Calculated properties

reznitskyite (CaMgVO$_4$F) by r2SCAN → specific heat at constant volume at 298 K 0.754 J/g·K
Cu$_2$MgSiSeS$_3$ (Cm) by r2SCAN → specific heat at constant volume at 298 K 0.497 J/g·K
half-Heusler ZrIrSb by r2SCAN → specific heat at constant volume at 298 K 0.175 J/g·K
Tm(OH)2Cl (Pnma) by r²SCAN+rVV10 → specific heat at constant volume at 298 K 0.411 J/g·K
Na2MoO3(SeO3) (P213) by r2SCAN → specific heat at constant volume at 298 K 0.604 J/g·K
Sr$_2$ZnBiN (P2$_1$/m) by r²SCAN+rVV10 → specific heat at constant volume at 298 K 0.250 J/g·K
ordered GaSb$_{0.125}$As$_{0.875}$ (F$\bar{4}$3m) by r2SCAN → specific heat at constant volume at 298 K 0.309 J/g·K
Ba$_2$MgZrS$_5$ (Cmc2$_1$) by r²SCAN+rVV10 → specific heat at constant volume at 298 K 0.376 J/g·K
Ba(OH)Br (Pnma) by r2SCAN → specific heat at constant volume at 298 K 0.348 J/g·K
CdGeAsP (Cc) by r2SCAN → specific heat at constant volume at 298 K 0.315 J/g·K
Sr6SnO8 (Fm-3m) by r2SCAN → specific heat at constant volume at 298 K 0.419 J/g·K
BaCaAgBi (F$\bar{4}$3m) by r²SCAN+rVV10 → specific heat at constant volume at 298 K 0.199 J/g·K
Na$_2$MnTe$_2$ (Ibam) by r²SCAN+rVV10 → specific heat at constant volume at 298 K 0.339 J/g·K
ordered Mg$_{0.5}$Zn$_{0.5}$Te (Pmn2$_1$) by r²SCAN+rVV10 → specific heat at constant volume at 298 K 0.275 J/g·K
NiUO4 (Imma) by r²SCAN+U → specific heat at constant volume at 298 K 0.332 J/g·K
Rb$_2$S$_3$ (Cmc2$_1$) by r²SCAN+rVV10 → specific heat at constant volume at 298 K 0.436 J/g·K
Cu2WO5 (C2/m) by r2SCAN → specific heat at constant volume at 298 K 0.392 J/g·K
C10H20CaN2O8S2 (P-1) by r²SCAN+rVV10 → specific heat at constant volume at 298 K 1.04 J/g·K
K$_3$(SeO$_4$)F (I4/mcm) by r2SCAN → specific heat at constant volume at 298 K 0.664 J/g·K
Mg$_3$Se$_2$S (Cc) by r²SCAN+rVV10 → specific heat at constant volume at 298 K 0.514 J/g·K
MnThTe$_3$ (Cmcm) by r²SCAN+rVV10 → specific heat at constant volume at 298 K 0.182 J/g·K
CaMo$_2$O$_4$ (Fd$\bar{3}$m) by r²SCAN+U → specific heat at constant volume at 298 K 0.462 J/g·K
KNO$_3$ phase IV (Pnma) by r2SCAN → specific heat at constant volume at 298 K 0.828 J/g·K
Ca4VF10 (C2/m) by r²SCAN+U → specific heat at constant volume at 298 K 0.811 J/g·K